Simulation summary

According to PBEsol, a (11-20) slab of AuFeO6Sr2 (space group R-3) (5.6 Å thick layer) (remark: not the ground state) has an ionization potential (IP) of 5.0 eV.

According to PBEsol, the (100) surface of Cd3Zn2SeTe4 (space group I-4m2) (6.6 Å film) has an ionization potential (IP) of 5.2 eV.

At the HISS level, a (110) slab of La2OSe2 (space group Cmc21) (8.0 Å thick layer) shows an ionization potential (IP) of 5.8 eV.

According to PBEsol, the (11-20) surface of AlB3As4 (space group R3m) (7.0 Å film) has an ionization potential (IP) of 5.1 eV.